First-principles data

compound  space group  case  theory  result
BiRuO<sub>4</sub>  P2<sub>1</sub>/c  -  DFT-r2SCAN  calculated least direct gap 0.69 eV
Sc<sub>3</sub>Si<sub>6</sub>N<sub>11</sub>  P4bm  -  r2SCAN+rVV10  energy of formation -1.47 eV/atom
Zn<sub>3</sub>BeO<sub>4</sub> (102)  I-42m  -  DFT-r2SCAN  surface energy 1.18 J/m2
ZrNb<sub>2</sub>C<sub>2</sub>  Immm  -  DFT-r2SCAN  volume 14.2 Å³/atom
Hf<sub>3</sub>BeN (023)  Cmcm  -  DFT-r2SCAN  work function 4.15 eV
Nb<sub>3</sub>Au  Pm-3n  -  r2SCAN+rVV10  shear modulus 71 GPa; Young's modulus 190 GPa
ordered Cd<sub>0.25</sub>Zn<sub>0.75</sub>Te  P-43m  Na interstitial defect (Na<sub>i</sub>)  r2SCAN+rVV10  volume that one added Na atom takes up 26.1 Å³; change of the cell's net moment with one Na atom added 0.00 μB
Ga<sub>4</sub>SnSb<sub>2</sub>Te  P-42m  -  HSE06+D3  energy of formation -0.16 eV/atom